Simulation summary

With DFT-r2SCAN, we obtain for Zn on the Ga site in YCu3Ga2 (#191) (1 in 12) a lattice constant a of 5.242 angstrom, a c of 3.936 angstrom, an average nearest-neighbor distance at the 6-coordinate dopant site of 2.488 angstrom and a change in average atomic volume of -0.123 %.